crystal	space group	system	theory	remark	result	lab value
InAsF6	R-3	F vacancy	DD-RSH-CAM	further charges may be stable	ε(+1/0) − Ev 2.40 eV; Ec − ε(+1/0) 4.34 eV; ε(0/−1) − Ev 3.02 eV; Ec − ε(0/−1) 3.72 eV	-
ZnO	No. 216	H interstitial defect	r2SCAN with HSE06 band edges	-	ε(+1/0) − Ev 2.37 eV; Ec − ε(+1/0) 0.03 eV	ZnO (P63mc): defect level below the conduction band 53 meV (for H, donor, bond-centred interstitial)